Calculated properties

| Crystal | Space group | Case | Functional | Remark | Result |
|---|---|---|---|---|---|
| ordered Mg0.5Zn0.5O | R3m | (11-20) facet, 8.2 Å film | DFT-PBE | - | average nearest-neighbor distance 1.937 angstrom; geometric slab thickness excluding atomic radii 6.548 angstrom; minimum interatomic distance 1.864 angstrom |
| WSeTe | P-3m1 | 2D sheet, 2 layers | rVV10 | - | cleavage energy 0.48 J m⁻² |
| Pd4Pt | R-3m | neutral palladium vacancy (next to 9 Pd and 3 Pt), 35-atom cell | DFT-PBEsol | doubtful | average DOS within approximately ±0.4 eV of the Fermi level 1.564 states/eV per atom |
| Al4ZnMgSe8 | F-43m | - | DFT-PBE | - | hole eff. mass (directional harmonic avg.) 0.599 m₀; G_VRH 29.20 GPa; Hill-averaged Young's modulus 75.74 GPa; highest Γ-point phonon frequency of the simulation cell 366.8 cm^-1; ν (Hill average) 0.297; polycrystalline P-wave velocity 4.834 km s⁻¹ |
| Ga3As2Sb | Imm2 | - | AM05 | - | atomic volume 25.0 Å³ per atom |
| wurtzite AlSb | P63mc | (11-20) surface, 4.4 Å film | PBE+D3(BJ) | doubtful: it includes the strain energy of another functional's geometry | surface energy 0.62 J m⁻² |
| GeSi2N4 | P2_1/m | neutral silicon on the germanium site, 28-atom cell | GFN1-xTB (tight binding) | - | theoretical largest energy gap near the Fermi level 4.698 eV; theoretical energy gap between occupied and unoccupied states 4.698 eV |
| PdCo3Ni3AgIn4 | Pm | - | DFT (LDA) | doubtful: it includes the strain energy of another functional's geometry | formation energy from the elements 0.20 eV per atom |
| LuTe | P6_3/mmc | - | rVV10 | - | average DOS within approximately ±0.2 eV of the Fermi level 0.792 states/eV per atom; ⟨vF⟩ 4.005 10⁵ m/s |
| CrTaSe4 | P-6m2 | - | rev-vdW-DF2 | doubtful | average DOS within approximately ±0.4 eV of the Fermi level 0.481 states/eV per atom |
| GeCu2O4 | Fddd | germanium-site aluminum, 1 in 4 | PBE+D3 | - | average DOS within approximately ±0.4 eV of the Fermi level 0.488 states/eV per atom |
| TiTaGe2Si2 | F222 | - | DFT-PBEsol | - | formation energy from the elements -0.50 eV per atom |
| ordered AlP0.4As0.6 | R3m | neutral aluminum on the phosphorus site (site 2 of 2), 70-atom cell, from the pure elements | DFT-PBE | - | formation enthalpy 4.11 eV |
| rutile TiO2 | - | (100) facet, 9.3 Å film | DFT-PBE | - | average nearest-neighbor distance 1.853 angstrom; geometric slab thickness excluding atomic radii 8.910 angstrom; minimum interatomic distance 1.834 angstrom |
| Ge5Sn | P3m1 | - | DFT-PBEsol | - | formation energy from the elements 0.04 eV per atom |
| NbCs3O8 | I-42m | neutral cesium vacancy (12-fold site), 48-atom cell | DFT-HSE06 | - | theoretical largest energy gap near the Fermi level 4.096 eV; theoretical energy gap between occupied and unoccupied states 0.000 eV; net μ_spin per cell 1 μ_B; largest on-site spin moment 0.096 μ_B |